Computed values

- TiSi2 (space group Cmcm), off-center O on Si's site, the 4c Si site whose nearest neighbor is Si at 2.51 Å: r2SCAN + defect scattering theory (remark: not checked against measurements) isotropic average of the dilute-limit defect resistivity per at.% 70.9 μΩ cm per at.%, dρ_0,a/dc (c → 0) 38.3 μΩ cm per at.%, dρ_0,b/dc (c → 0) 130 μΩ cm per at.%, dilute-limit defect resistivity per at.% for current along c 44.1 μΩ cm per at.%
- cobalt disilicide (CoSi₂) (space group Fm-3m, cubic), point defect Rh_Co: LAK + defect scattering theory (remark: not checked against measurements) Δρ_0/c in the dilute limit 4.54 μΩ cm per at.%
- tungsten (W) (space group Im-3m, cubic), point defect Ni_W: PBEsol + defect scattering theory Δρ_0/c in the dilute limit 7.74 μΩ cm per at.%
- zirconium trialuminide (Al₃Zr) (space group Pm-3m, cubic), chlorine displaced off-center from the aluminum lattice site: r2SCAN + defect scattering theory (remark: not checked against measurements) Δρ_0/c in the dilute limit 16.5 μΩ cm per at.%